Computed values

According to PBE, sodium platinum sulfide (NaPt2S3) (#166) (remark: doubtful: it includes the strain energy of another functional's geometry) has a formation energy of -0.61 eV/atom.
At the PBEsol level, ordered HgSe0.5Te0.5 (#166) shows a density of states within about 0.2 eV of the Fermi level of 0.570 states/eV per atom and a mean Fermi velocity of 6.611 10⁵ m/s.
According to r2SCAN, CdMnSi2O6 (#15) has a net magnetic moment of 0.50 μB/atom.
At the GW (G₀W₀@PBE) level, SrCd2As2 (P-3m1) (+3% uniaxial strain along [1-100]) shows a calculated band gap of 0.57 eV.
According to SevenNet-l3i5 (machine-learned potential), rubidium copper manganese sulfide (RbCuMnS2) (#119) ((100) in-plane biaxial strain of +1%) has a volume of 22.4 Å³/atom.
According to HSEsol, thallium osmium bromide (Tl2OsBr6) (#225) has a net magnetic moment of 0.22 μB/atom.
At the optB88-vdW level, B2 ScAg (Pm-3m) shows a density of states within about 0.2 eV of the Fermi level of 0.879 states/eV per atom, a mean Fermi velocity of 4.089 10⁵ m/s, a shear modulus (Hill average) of 31.37 GPa, a Young's modulus (Hill average) of 83.61 GPa, an elastic constant C11 of 108.9 GPa and an elastic constant C12 of 70.44 GPa.
At the PBE level, intermetallic Co2Al9 (#14) shows a density of states within about 0.4 eV of the Fermi level of 0.274 states/eV per atom.
At the revPBE level, FeCoPtNi (Pmmm) (+3.6% shear strain between [001] and [010]) shows a density of states within about 0.2 eV of the Fermi level of 0.751 states/eV per atom, a spin polarisation near the Fermi level of -56.93 %, a largest spin moment on one atom of 3.015 μB, an energy relative to the unstrained cell of 6.325 meV/atom and a shear stress of 4.720 GPa.
According to PET-OMat-S (machine-learned potential), lithium chromium oxide (LiCr3O8) (#58) (remark: not the ground state) has a lowest optical phonon at the zone centre (negative if imaginary) of 101.2 cm⁻¹.
At the HSE06@PBE level, lanthanum yttrium aluminum oxide (La2YAl3O9) (#65) ((001) in-plane biaxial strain of +3.6%) shows a calculated band gap of 4.35 eV.
According to GW (G₀W₀@PBE), ordered InCl0.5I0.5 (#38) ((001) in-plane biaxial strain of +3.6%) has a calculated band gap of 2.16 eV.